Q: What does PBE+D4 give for MgZn5O6 (P31m) (remark: doubtful: it includes the strain energy of another functional's geometry)?
A: The heat of formation is -1.68 eV atom⁻¹.

Task: estimate the PBE+D3(BJ) result for WMoSe4 (P-6m2) (+1% biaxial strain in the (0001) plane) (remark: doubtful).
Answer: ε_∞ (isotropic average) 13.81 and orientationally averaged refractive index in the long-wavelength limit 3.716

Q: What does LAK give for As1 Ca3 Sb1 (Pmm2, no. 25) ((001) biaxial strain, ε = +1%)?
A: The electron band mass is 0.78 mₑ.

Task: estimate the PBE+D3(BJ) result for Ga2 Se1 Te1 (P-6m2, no. 187) (at p = 3 GPa).
Answer: relative change in volume ΔV/V_0 -7.702 %